DFT results

crystal & symmetry & system & theory & result \\
\hline
Y3Hg4Al2 & C2/m & in the Y3Zn4Al2 lattice & GGA-PBEsol & D(E) averaged from about 0.2 eV below to about 0.2 eV above EF 0.529 states/eV per atom \\
K2Cu2CrTe4 & C2/m & - & GGA-PBEsol & D(E) averaged from about 0.2 eV below to about 0.2 eV above EF 0.297 states/eV per atom; degree of spin polarisation around EF 15.69 %; largest atomic spin magnetic moment 3.038 μB \\
MgZnSn & P6_3/mmc & - & HSE & D(E) averaged from about 0.2 eV below to about 0.2 eV above EF 0.371 states/eV per atom \\
NiAl4 & I4/m & - & HSE & D(E) averaged from about 0.2 eV below to about 0.2 eV above EF 0.330 states/eV per atom \\
Mn4NiC2As & P-6m2 & -0.8% biaxial strain parallel to (11-20) & GGA-PBEsol & D(E) averaged from about 0.2 eV below to about 0.2 eV above EF 0.738 states/eV per atom; degree of spin polarisation around EF -7.81 %; largest atomic spin magnetic moment 2.036 μB; E_strain 1.482 meV per atom; mean biaxial stress (tension positive) -2.746 GPa \\
Sn2SiPTe2 & P-4m2 & in the Ti2SiPTe2 lattice & optB88-vdW & D(E) averaged from about 0.2 eV below to about 0.2 eV above EF 0.448 states/eV per atom \\
V3Cr3Ge2 & Pmm2 & - & SOGGA & D(E) averaged from about 0.2 eV below to about 0.2 eV above EF 0.481 states/eV per atom \\
WP & P6_3/mmc & - & AM05 & D(E) averaged from about 0.2 eV below to about 0.2 eV above EF 0.737 states/eV per atom \\